DFT-PBEsol predicts that a random distribution of Cu on the Ir sublattice of Ir [Fm-3m, cubic] (12.0 per 100 lattice sites) has an rms displacement u$_{rms}$ of atoms from their lattice sites of 0.02 angstrom and a largest eigenvalue of the strain tensor relative to the volume-matched perfect crystal, in any cell, accurate to within 2 points of 0.1 %. DFT-PBEsol gives randomly placed F atoms on C sites in TaC [Fm-3m] (12.0 per 100 lattice sites, or 24% of the C sites) (remark: the lattice partly rebuilt itself on relaxing) an rms displacement u$_{rms}$ of atoms from their lattice sites of 0.51 angstrom and a largest eigenvalue of the strain tensor relative to the volume-matched perfect crystal, in any cell, accurate to within 2 points of 1.2 %. DFT-PBEsol gives randomly placed Cu atoms on Ta sites in Ta [Im-3m] (3.0 per 100 lattice sites) an rms displacement u$_{rms}$ of atoms from their lattice sites of 0.02 angstrom and a largest eigenvalue of the strain tensor relative to the volume-matched perfect crystal, in any cell, accurate to within 2 points of 0.2 %. DFT-PBEsol predicts that a random distribution of Ir on the W sublattice of W [Im-3m, cubic] (12.0 per 100 lattice sites) has an rms displacement u$_{rms}$ of atoms from their lattice sites of 0.08 angstrom and a largest eigenvalue of the strain tensor relative to the volume-matched perfect crystal, in any cell, accurate to within 2 points of 0.3 %. DFT-PBEsol predicts that randomly placed Zr atoms on Al sites in Al [Fm-3m] (2.9 per 100 lattice sites) has an rms displacement u$_{rms}$ of atoms from their lattice sites of 0.04 angstrom and a largest eigenvalue of the strain tensor relative to the volume-matched perfect crystal, in any cell, accurate to within 2 points of 0.6 %. DFT-PBEsol predicts that randomly placed F atoms on N sites in TiN [Fm-3m] (12.0 per 100 lattice sites, or 24% of the N sites) has an rms displacement u$_{rms}$ of atoms from their lattice sites of 0.27 angstrom and a largest eigenvalue of the strain tensor relative to the volume-matched perfect crystal, in any cell, accurate to within 2 points of 0.9 %. DFT-PBEsol predicts that a random distribution of Hf on the Cu sublattice of Cu [Fm-3m, cubic] (2.9 per 100 lattice sites) has an rms displacement u$_{rms}$ of atoms from their lattice sites of 0.08 angstrom and a largest eigenvalue of the strain tensor relative to the volume-matched perfect crystal, in any cell, accurate to within 2 points of 1.2 %. DFT-PBEsol gives a random distribution of Pt on the Ru sublattice of Ru [P6$_3$/mmc, hexagonal] (3.1 per 100 lattice sites) an rms displacement u$_{rms}$ of atoms from their lattice sites of 0.02 angstrom and a largest eigenvalue of the strain tensor relative to the volume-matched perfect crystal, in any cell, accurate to within 2 points of 0.1 %. DFT-PBEsol gives site-exchange disorder in CoSi$_2$ [Fm-3m, cubic] (long-range order parameter 0.74, where 1 is ordered and 0 random, begun with parallel moments) (remark: not fully relaxed) an rms displacement u$_{rms}$ of atoms from their lattice sites of 0.18 angstrom and a largest eigenvalue of the strain tensor relative to the volume-matched perfect crystal, in any cell, accurate to within 2 points of 1.3 %. DFT-PBEsol gives a random distribution of Ta on the Al sublattice of CuAl$_2$ [I4/mcm, tetragonal] (6.2 per 100 lattice sites, or 9% of the Al sites) an rms displacement u$_{rms}$ of atoms from their lattice sites of 0.14 angstrom and a largest eigenvalue of the strain tensor relative to the volume-matched perfect crystal, in any cell, accurate to within 2 points of 1.2 %. DFT-PBEsol predicts that a random distribution of F on the Ni sublattice of Ni$_2$Si [Pnma, orthorhombic] (6.2 per 100 lattice sites, or 9% of the Ni sites) (remark: many defects may have changed form on relaxing) has an rms displacement u$_{rms}$ of atoms from their lattice sites of 0.33 angstrom and a largest eigenvalue of the strain tensor relative to the volume-matched perfect crystal, in any cell, accurate to within 2 points of 1.7 %.